Crystal & Space group & Case & Functional & Remark & Result \\
\hline
amorphous Ga-Zn oxide (Ga:Zn = 1:1) & - & O atom (bonded to 4 Zn; 3.46 Å from the defect) at an O vacancy (charge 0; the missing O was bonded to 1 Ga and 3 Zn; nearest metals Zn at 1.5 Å, Ga at 1.7 Å, Zn at 1.8 Å, Zn at 2.5 Å and Ga at 3.3 Å) & HSE06 on r2SCAN geometries & such values missed their lab check; a learned potential made the glass & ¹⁷O C_Q 1.67 MHz \\
gas-phase dissociation GeH2(NHMe2)⁻ (in loosely held pieces) → GeH2⁻ + HNMe2 & - & - & ωB97M-V//ωB97X-D3(BJ) & not checked against measurements & E_diss at 0 K 0.32 eV \\
antipolar orthorhombic (Pbca) HfO2 with Sr on 3.12% of the cation sites and compensating vacancies on 1.56% of the O sites & - & clamped to the polar phase's (111) plane at +1% biaxial strain, in its own lowest orientation, one quasi-random Hf31SrO63 cell & r2SCAN & not checked against measurements & total energy relative to the ferroelectric orthorhombic (Pca2_1) film -11.7 meV per formula unit \\
Si(001)-2×1 with adsorbed H on all spectator sites & - & band of the bend of GeH bonded to Ge and two Si (the lower in wavenumber of 2 such; one mode per cell) at the reacting site after the step H2O(g) → OH* + H* (at the two atoms of one dimer (bare Ge and bare Ge)), cell area 2.4 nm² & rev-vdW-DF2 & not checked against measurements; the product may have lower forms & IR intensity per cell with the field normal to the surface 0.7 km/mol \\
GaCl3 adsorbed on OH-terminated amorphous SiO2 (4.1 OH nm⁻²) & - & non-dissociative adsorption, θ = 0.69 nm⁻² & r2SCAN+rVV10 & one small patch, and a learned potential made the glass; the surface is metastable, as it has a lower form & sum of the net atomic Bader charges over the adsorbate -0.07 e; vacuum level shift ΔE_vac due to adsorption 0.68 eV \\
interstitial H in amorphous In-Ga-Zn oxide (In:Ga:Zn = 2:1:2) & - & mean over O sites bonded to 2 In + 1 Ga + 1 Zn & r2SCAN & a learned potential made the glass; not checked against measurements & site energy relative to the O-site mean in charge state +1 0.15 eV \\
4-layer WS2 with AbA CaC AcA CaC stacking & - & site order: bottom to top, uppercase = anion & rev-vdW-DF2 & not checked against measurements & absolute VBM position (referenced to the vacuum above) -5.384 eV; conduction band edge with respect to the vacuum level above the slab -4.278 eV \\
Pb2ZrTiO6 & R3m & Hf on Zr's site & DD-RSH-CAM & this charge state isn't settled & shortest Hf–O separation, defect charge +4 1.95 angstrom; Hf off-site displacement, q = +4 0.38 angstrom; shortest Hf–O separation, defect charge 0 2.01 angstrom; Hf off-site displacement, q = 0 0.02 angstrom \\
gas-phase reaction IrCl3 + CH3OH → Ir(CH3O)Cl2 + HCl & - & - & ωB97X-D3(BJ) & - & internuclear separation of the reacting Ir–Cl bond in the first reactant 2.18 angstrom; Ir–Cl Mayer bond order in the first reactant (reacting bond) 1.14; Hirshfeld atomic charge on iridium in reactant 1 0.28 e; bond distance d(H–O) (reactant 2, reacting bond) 0.96 angstrom; Mayer bond order of the second reactant's reacting hydrogen–oxygen bond 0.98 \\
hydroxylated monoclinic HfO2(001), with 7.6 bridging OH per nm² & - & C atom (in C6H17HfN2O; bonded to 3 H and N; one of 2 alike) of the adsorbed product of the step O-Hf(NEtMe)3* + H2O → O-Hf(NEtMe)2(OH)* + HNEtMe (earlier: Hf(NEtMe)4 binds at O-H and loses NEtMe as HNEtMe), coverage 0.95 per nm² & PBEsol ΔSCF on r2SCAN+rVV10 geometries & not checked against measurements; the product may have lower forms & ΔBE(C 1s) relative to C bonded to 3 H and 1 N in Hf(NEtMe)4(g) -0.48 eV \\
the gas-phase oxidative addition PtCl2(CO) + SiH2Cl2 → Pt(SiH2Cl)Cl3(CO) & - & - & PW6B95-D3(BJ)//ωB97X-D3(BJ) & the same calculation in ωB97M-V missed its lab check on transition metals' reaction enthalpies; a species has a lower, rearranged form & enthalpy of reaction at 298 K -26.4 kJ mol⁻¹ \\
4H-SiC & P63mc & vacancy of Si next to interstitial H, 4H polytype, charge 0, spin 3/2, on the hexagonal site of Si, about C3v symmetry & DD-PBE0 on HSE06 geometries & a state with opposed spins is lower; not HSE06's ground state & total net spin on carbon atoms 2.74 electrons; total net spin on hydrogen atoms 0.10 electrons; total net spin on silicon atoms 0.17 electrons \\